rev-vdW-DF2 gives the band of the umbrella of CH3 bonded to Si (2 modes per cell) at the reacting site after the step O-H* + SiMe3Cl → O-SiMe2Cl* + CH4 on α-cristobalite SiO2(101) with 4.9 single silanols per nm² (1.6 nm² cell) (remark: not checked against measurements; the product may have lower forms) an infrared band strength per cell for out-of-plane polarisation of 9.2 km/mol.
r2SCAN+rVV10 predicts that the band of the C-C stretch of CH bonded to two C and Ru (the higher in wavenumber of 2 such; 2 modes per cell) at the reacting site after the step Si-H* + RuCp2 → Si-Ru(C5H5)* + CpH on Si(100)-(2×1), with one H on each dimer atom (1.2 nm² cell) (remark: not checked against measurements; this method's intensities are noisy on Si and Ge, and weak ones by twofold or more; the product may have lower forms) has an infrared band strength per cell for out-of-plane polarisation of 1.5 km/mol.